formula & space group & system & functional & remark & result \\
\hline
surface decomposition of CH$_3$N(CH$_3$)CH$_2$CH$_2$N* to CH$_3$N(CH$_2$)CH$_2$CH$_2$N* + H* on the Al termination of Ni$_2$Al$_3$(10$\bar{1}$1) & - & - & harmonic transition-state theory on r2SCAN+rVV10//rev-vdW-DF2 & the same calculation in rev-vdW-DF2 missed its lab check on barriers & base-10 logarithm of the forward reaction rate constant in s⁻¹ at 200 °C 0.3; base-10 logarithm of the forward reaction rate constant in s⁻¹ at 300 °C 2.5; base-10 logarithm of the forward reaction rate constant in s⁻¹ at 400 °C 4.1; log10 of the reverse reaction rate per site in s⁻¹ at unit coverages and 300 °C -4.7 \\
tetragonal Ta$_4$N$_5$ & I4/m & oxygen trapped by the nitrogen vacancy, energetically most favorable N site & r²SCAN & not checked against measurements & log10 of the vacancy concentration per host atom required to trap 50% of the O at 100 °C -65.5; log10 of the vacancy concentration per host atom required to trap 50% of the O at 400 °C -36.4; log10 of the vacancy concentration per host atom required to trap 50% of the O at 800 °C -23.0 \\
Si-Si oxidation step for SiGe in aqueous H$_2$O$_2$ (cluster model: Si(OH)$_3$-Si(GeH$_3$)$_3$) & - & stepwise oxidative pathway, 1 M etchant, 3 added explicit waters & ωB97M-V/SMD//B3LYP-D4 & this method missed its lab check; the change with temperature is unreliable & maximum Gibbs energy rise from the reactants or any minimum to a later transition state at 80 °C 110.6 kJ/mol; log10(k$_{Eyring}$/s⁻¹) per bond at 80 °C with 1 mol/L etchant -3.5 \\
amorphous indium-gallium oxide (1:5 In:Ga) & - & Ga atom (bonded to 5 O; 3.92 Å from the defect) at an O vacancy holding one H (charge -1; as H on metal; the missing O was bonded to 1 In and 2 Ga; nearest metals Ga at 1.4 Å, Ga at 1.6 Å, In at 2.4 Å, Ga at 2.8 Å and Ga at 3.4 Å) & r²SCAN & such values missed their lab check; a learned potential made the glass; metals trap two of the electrons, and in HSE06 such forms are almost never as stable as charge +1; the sign means little, as η is near 1 & NQCC C_Q for Ga-71 -10.5 MHz; quadrupolar asymmetry 0.96 \\